HgZn3STe3 (No. 160) by HSE06 → calculated E_g^dir 0.571 eV
In2Ga3Al3As8 (P3m1), P3m1 order with 0% unlike pairs by HSE12s → calculated E_g^dir 1.138 eV
Ca3Hf2S7 (No. 139) by HSE06 → calculated E_g^dir 1.661 eV, reciprocal of the direction-averaged inverse hole effective mass 0.632 m0
K2NaYCl6 (No. 148), +3% (0001) biaxial strain, out-of-plane dimension fixed by vdW-DF3-opt2 → calculated E_g^dir 4.946 eV
B6As5Sb (No. 8), at the lattice parameters of B6P5Sb by HSE06 → calculated E_g^dir 1.571 eV
C10H10Fe (No. 14), at 4 gigapascals by HSE06+D3 → calculated E_g^dir 4.929 eV
AlSiSb (No. 156), ε_biax = -3% in the (11-20) plane by HSE06 → calculated E_g^dir 0.383 eV
LiSb3O4F2 (No. 38) by HSE06 → calculated E_g^dir 3.723 eV
In2CS (I-42d) by GLLB-SC → calculated E_g^dir 1.339 eV
15R-silicon carbide, shear strain of +0.75% between the [11-20] and [1-100] directions by GFN1-xTB (tight binding) → calculated E_g^dir 3.103 eV [measured: unstrained SiC (3C, F-43m): smallest direct gap = 5.8 eV (X5v-X1c critical point transition, assigned with band calculation, reflectivity)]
MgHg4S5 (No. 156), uniaxially strained by -3% along [1-100] by HSE06 → calculated E_g^dir 0.680 eV
Hf3TiS8 (No. 166) by HSE06+D3(BJ) → calculated E_g^dir 1.377 eV
LiAgCrO4 (No. 82), +3.6% axial strain along [001] at fixed cross-section by LDA → calculated E_g^dir 1.790 eV
SrCu2GeSe4 (No. 121), at the lattice parameters of SrCu2GeS4 by HSE06 → calculated E_g^dir 0.988 eV
C2H6Zn (No. 14) by evGW0@r2SCAN → calculated E_g^dir 7.150 eV
antifluorite dimagnesium carbide, ε_biax = -2.25% in the (001) plane by rSCAN → calculated E_g^dir 2.079 eV
Cd4MgHgSe4Te2 (No. 25) by r2SCAN0+SOC → calculated E_g^dir 1.847 eV
potassium astatide (KAt) (No. 225) by WC → calculated E_g^dir 2.894 eV
LuScCu2O2Se2 (P4mm) by HSE06 → calculated E_g^dir 2.275 eV
chalcopyrite magnesium silicon phosphide (No. 122), uniaxially strained by -1.5% along [110] by HSE06 → calculated E_g^dir 2.071 eV, reciprocal of the direction-averaged inverse hole effective mass 0.362 m0, strain energy 1.318 meV per atom, stress along the uniaxial loading direction (positive for tension) -1.354 GPa [measured: unstrained MgSiP2 (chalcopyrite, I-42d): band gap = 2.03 eV]
C12H8N2Se4 (No. 2) by HSE06+D3(BJ) → calculated E_g^dir 1.383 eV, reciprocal of the direction-averaged inverse hole effective mass 1.171 m0
germanium(IV) fluoride (GeF4) (No. 15), ε_biax = +2% in the (010) plane by HSE06+D3 → calculated E_g^dir 8.368 eV, strain energy -0.508 meV per atom, mean in-plane normal stress in the tension-positive convention 0.302 GPa
lead(II) sulfide (PbS) (No. 186) by rev-vdW-DF2 → calculated E_g^dir 0.222 eV [measured: PbS (rocksalt, Fm-3m): smallest direct gap = 0.41 eV (300 K)]
LaY2Sc3O9 (No. 8) by HSE06 → calculated E_g^dir 5.033 eV